DFT results

crystal; case; theory; remark; shortest distance from the molecule's O to the surface's H [Å]; net Bader charge of the adsorbed molecule [e]
SiOCH model surface of methylated a-SiO2 (2.8 Si-CH3/nm², 1.4 OH/nm²); bis(1-dimethylamino-2-propoxo)nickel adsorbed, 1.45 nm² supercell; r²SCAN+rVV10; "one patch of a glass that a learned potential made; the slab may have a lower form"; 1.43; 0.09